Calculated properties

r²SCAN+U gives a random mixed crystal of Ba2V0.25Fe0.75O4 (P21/c) an average volume per atom of 17.2 Å^3/atom.